| Crystal | Space group | Case | Theory | Result | expt. |
|---|---|---|---|---|---|
| Au₉AgIn₂ | #139 | I4/mmm configuration, 67% heteroatomic pairs | DFT-r2SCAN | formation energy -0.10 eV/atom | - |
| USbBi | P4/nmm | +3.6% biaxial strain in the (001) plane, other dimensions held | DFT-r2SCAN | magnetic moment 0.00 μB/atom | - |
| Pd₅GeP | #123 | - | DFT-r2SCAN | volume 14.9 Å³/atom | - |
| La4TaAs2Te | P2/m | - | DFT-r2SCAN | theoretical band gap 0.00 eV | - |
| HgCN₂ | #14 | at a pressure of 8 GPa | r2SCAN+rVV10 | electron effective mass 0.52 m_e | - |
| Fe₆Al₂N | #123 | - | HLE17 | density of states within about 0.2 eV of the Fermi level 0.609 states/eV per atom; spin polarisation near the Fermi level -55.72 %; largest spin moment on one atom 2.575 μB | - |
| SnBiS | #12 | - | r2SCAN+rVV10 | lattice constant a 15.31 Å; lattice constant b 3.521 Å; lattice constant c 7.385 Å; density 6.597 g/cm³; mean distance to the nearest neighbour 2.609 Å; β of the conventional cell 114.6 ° | - |
| SnGe3Si6 | R3m | - | DFT (LDA) | volume 21.4 Å³/atom | - |
| CO₂ | #60 | at a pressure of 0.5 GPa | DFT-r2SCAN | electron effective mass 0.71 m_e | - |
| ordered In₀.₅Ga₀.₅P | #156 | - | DFT-HSE06 | theoretical band gap 1.34 eV | In0.5Ga0.5P (alloy, F-43m): band gap = 1.9 eV (298 K, direct, random alloy (disordered Ga/In)) |
| Pt₂Ni₃ | #139 | - | HSEsol | magnetic moment 0.71 μB/atom | - |
| NbSn₃S₅Se₃ | #8 | at a pressure of 0.5 GPa | DFT-r2SCAN | longest distance from Nb to its first shell of neighbours 2.786 Å; change in volume -1.263 % | - |